First-principles data

Task: estimate the r²SCAN result for TaOs3 (#221).
Answer: total magnetic moment per atom 0.00 μB/atom

Q: What does HSE give for HfV2O6 (Pbcn) (remark: the magnetic order is undecided)?
A: The total magnetic moment per atom is 0.22 μB/atom.